Calculated properties

| formula | symmetry | functional | result |
|---|---|---|---|
| K6H2ClF3 | Cm | SevenNet-0 (machine-learned potential) | shear modulus (VRH average) 10.09 GPa; Young's modulus (Voigt–Reuss–Hill average) 25.69 GPa; Poisson's ratio νH in the Hill approximation 0.273; speed of sound (longitudinal, polycrystalline) 4.042 km s⁻¹; speed of sound (shear waves, polycrystal) 2.260 km s⁻¹; elastic Debye temperature θD 263.2 K |
| Sr3HfSnO7 | I4mm | MACE-MPA-0 (machine-learned potential) | shear modulus (VRH average) 74.30 GPa; Young's modulus (Voigt–Reuss–Hill average) 187.3 GPa; C11 255.3 GPa; C12 55.08 GPa; C13 76.30 GPa; C33 248.0 GPa |